Computed values

With r²SCAN, we obtain for orthorhombic MgNi$_3$In$_2$ [Cmmm, orthorhombic] a ratio of absorption cross-section to particle volume for a small sphere suspended in water at wavelengths of 400 to 700 nm of 20 μm²/μm³ and a ratio of absorption cross-section to particle volume for a small sphere suspended in water at wavelengths of 700 to 1350 nm of 8.5 μm²/μm³.

With r²SCAN, we obtain for tetragonal LaIrSn$_5$ [P4/mmm, tetragonal] a La 5d PDOS at E$_F$ (states/eV/La atom) of 0.46, a La 4f PDOS at E$_F$ (states/eV/La atom) of 0.16, an Ir 5d PDOS at E$_F$ (states/eV/Ir atom) of 0.55, a Sn 5s PDOS at E$_F$ (states/eV/Sn atom) of 0.093 and a Sn 5p PDOS at E$_F$ (states/eV/Sn atom) of 0.35.

Calculations on orthorhombic C$_4$H$_8$Br$_4$O$_2$Sn [Pbcn, orthorhombic] with r²SCAN+rVV10 yield an elastic constant C$_{11}$ of 19.6 GPa, an elastic constant C$_{12}$ of 10.4 GPa, an elastic constant C$_{13}$ of 12.5 GPa, an elastic constant C$_{22}$ of 24.1 GPa, an elastic constant C$_{23}$ of 12.2 GPa and an elastic constant C$_{33}$ of 31.7 GPa.

With r²SCAN, we obtain for tetragonal TiTa$_2$Ge$_2$ [P4/mbm, tetragonal] a Drude plasma energy ħΩ_p of 2.44 eV, a r.m.s. Fermi speed of 3.78 ×10⁵ m/s, a resistivity–mean free path product (ρλ) of 33.9 ×10⁻¹⁶ Ω m², a minimum unscreened plasma frequency of 2.36 eV, a Drude plasma energy (maximum over directions) of 2.60 eV and a ρ$_{0λ}$ along the best axis of 29.8 ×10⁻¹⁶ Ω m².

With r²SCAN, we obtain for tetragonal Nb$_4$CuSi [P4/mcc, tetragonal] an elastic constant C$_{11}$ of 288 GPa, an elastic constant C$_{12}$ of 142 GPa, an elastic constant C$_{13}$ of 145 GPa, an elastic constant C$_{33}$ of 294 GPa, an elastic constant C$_{44}$ of 115 GPa and an elastic constant C$_{66}$ of 99.5 GPa.

Calculations on monoclinic Tl$_3$La$_2$ScSe$_6$ [C2/m, monoclinic] with r²SCAN+rVV10 yield a mean Bader effective charge Q$_B$ of Tl of 0.56 e, a mean Bader effective charge Q$_B$ of La of 1.83 e, a mean Bader effective charge Q$_B$ of Sc of 1.81 e and a mean Bader effective charge Q$_B$ of Se of -1.19 e.

With r²SCAN+U, we obtain for monoclinic CrP$_2$O$_7$ [P2$_1$/c, monoclinic] an average volume of chromium atoms by Bader partitioning of 6.6 Å3, an average volume of phosphorus atoms by Bader partitioning of 2.8 Å3 and an average volume of oxygen atoms by Bader partitioning of 15.0 Å3.

Experimentally, Ba4Ga4SnSe12 (P-421c) has a band gap of 2.16 eV (tetragonal). With r²SCAN + SOC, we obtain for tetragonal Ba$_4$Ga$_4$SnSe$_{12}$ [P-42$_1$c, tetragonal] a r2SCAN band gap with spin-orbit coupling of 1.82 eV.

With r²SCAN+rVV10, we obtain for monoclinic Rb$_2$Ce$_2$PaSe$_6$ [C2/m, monoclinic] a mean Bader effective charge Q$_B$ of Rb of 0.81 e, a mean Bader effective charge Q$_B$ of Ce of 1.81 e, a mean Bader effective charge Q$_B$ of Pa of 2.12 e and a mean Bader effective charge Q$_B$ of Se of -1.23 e.

Calculations on orthorhombic Ta$_3$W$_{13}$ [Amm2, orthorhombic] with r²SCAN yield a bare conduction-electron plasma energy E$_p$ of 6.16 eV, a minimum unscreened plasma energy over polarizations of 6.09 eV, a −ε$_1$/ε$_2$ at 633 nm of 0.04, a total solar absorptance of an opaque surface of 38 %, a visible transmittance T$_{vis}$ at a film thickness of 10 nm of 19 % and a bandwidth of hyperbolic dispersion of 0.00 eV.

With r²SCAN, we obtain for orthorhombic La$_2$Cu$_3$Zn$_5$ [Ibam, orthorhombic] a bandwidth of hyperbolic dispersion of 0.00 eV and an interband ε$_2$ averaged over 800–2500 nm of 54.

Calculations on K2Au2USe4 [C2/m, monoclinic] with r²SCAN+rVV10 yield a formation energy per atom of -1.05 eV per atom.

With r²SCAN+rVV10, we obtain for CsYAuTe3 [Cmcm] a lightness (L*) of 52, a CIE 1976 a* coordinate of -2, a colour coordinate b* of -13 and a colour coordinate C* (CIELAB) of 13.

Calculations on cubic NbMnCoRu [F-43m, cubic] with r²SCAN yield a λ$_{dip}$ (reflectance) of 580 nm and a reflectance at the dip minimum of 54 %.

Calculations on orthorhombic Ag$_5$VS$_4$F$_2$ [Amm2, orthorhombic] with r²SCAN yield an electron m* (∥ c) of 0.75 m0, an electron effective mass along the b axis of 1.1 m0 and a m$_e$* along a of 1.1 m0.

With r²SCAN, we obtain for α-Na$_3$AlH$_6$ a bulk modulus divided by modulus of rigidity of 1.50, a longitudinal acoustic velocity of 6.42 km/s, a transverse sound velocity of 3.81 km/s, an average sound speed v$_{avg}$ of 4.22 km/s, a θ$_{Debye}$ of 562 K and a κ$_{ph}$,min of 1.6 W/m·K.

With r²SCAN, we obtain for orthorhombic Pt$_3$Zn$_2$Al [Cmmm, orthorhombic] a formation energy per atom of -0.80 eV per atom.

Calculations on holmium orthoferrite (HoFeO$_3$) with r²SCAN+U yield a bulk modulus B$_0$ of 199 GPa.

Calculations on C9H3FMn2O6 [C2/c] with r²SCAN+rVV10 yield a maximum spin moment within an atomic sphere of 4.09 Bohr magnetons, a splitting between spin-up and spin-down bands averaged over the top 1 eV of filled states of 0.018 eV, an average spin splitting in the lowest 1 eV of unoccupied states of 0.014 eV and a ΔE (lowest non-altermagnetic order minus lowest altermagnetic order) of 0.0 meV per magnetic atom.

With r²SCAN+U, we obtain for rhombohedral NaNi$_2$IO$_6$ [R3, rhombohedral] an occupation n_3d per Ni atom of 8.2, a Ni 3d-band center vs. VBM (occupied states) of -2.61 eV, an occupation n_5p per I atom of 1.4, an I 5p-band center vs. VBM (occupied states) of -6.60 eV, an occupation n_2p per O atom of 5.1 and an O 2p-band center vs. VBM (occupied states) of -2.93 eV.

Measurements on Bi2MoO6 (koechlinite, Pca21) find a density of 8.28 g/cm³ (X-ray density). With r²SCAN, we obtain for tetragonal Bi$_2$MoO$_6$ [P4$_2$/mnm, tetragonal] an E_above_hull of 152 meV atom⁻¹, an E$_{coh}$ of 4.62 eV per atom, a ρ of 7.77 g/cm^3 and a formation energy with SOC of -1.478 eV per atom.

With r²SCAN, we obtain for monoclinic Cr$_2$Pu$_5$S$_{12}$ [C2/m, monoclinic] a magnitude of the Cr spin magnetic moment with spin-orbit coupling of 2.65 Bohr magnetons, a magnitude of the S spin magnetic moment with spin-orbit coupling of 0.10 Bohr magnetons and a net μ$_{spin}$ (SOC) of 27.24 μB per formula unit.

With r²SCAN+U, we obtain for Gd7Ti8O26 [P1] an electron band mass of 21.00 m0.

With r²SCAN+U, we obtain for Mn2(SO4)(OH)2 [C2/c] an effective mass of holes at 15° to the ab-plane normal of 2.9 m0, an effective mass of holes in the b direction of 11 m0 and a hole effective mass m$_h$* at 15° from [100] of 40 m0.